First-principles data

| formula | system | theory | remark | quadrupole coupling C_Q of ¹⁷O [MHz] |
|---|---|---|---|---|
| low-density non-crystalline InGaZnO<sub>4</sub> (mass density 5.53 g/cm³) | O atom (bonded to 1 In, 1 Ga and 2 Zn at 1.87 to 2.29 Å), pristine, quenched model 6 | LAK on r²SCAN geometries | such values missed their lab check; a learned potential made the glass | 1.46 |